First-principles data

Pt2Zn [I4/mmm], (105) surface by PBE → surface energy σ 1.51 J/m2
10^18.92 cm⁻³ Cd-doped GaSb from growth at 400 °C and anion share 0.7 by VASP (PBEsol with hybrid band edges) → common logarithm of the number of holes per cubic centimeter 18.92, compensating charge density (log10 of the value in cm⁻³) 13.21, dopant supersaturation -0.113 eV
SiO2: α-quartz with 1 N and 3 H added, in charge state +1, structure ad0be6 by our DFT code (PBEsol) → net change in energy since the start 0.19 eV
PbBr3 [P21/c] by r2SCAN+rVV10 → atomic volume 32.1 Å^3/atom